At the PBEsol on HSE06 geometries level, Li_Al–Y_Al in AlN (charge -1, spin 1/2, about Cs symmetry, nucleus: Al with 4 N at 1.84 to 1.91 Å, 4.67 Å from the atom with the most spin, mean of 2 alike) (remark: the isotropic part lacks core polarization) shows an a_iso(²⁷Al) of 1.37 MHz and a ²⁷Al dipolar hyperfine coupling b (A∥ = a_iso + 2b) of 1.45 MHz.